Calculated properties

FeCr7Mn3Si5 (R3m) by MACE-MPA-0 (machine-learned potential) (remark: doubtful: the cell and its end members may not have kept one structure) → mixing energy relative to Mn3Fe8Si5 and Mn3Cr8Si5 in the Pm-3m structure -14.62 meV atom⁻¹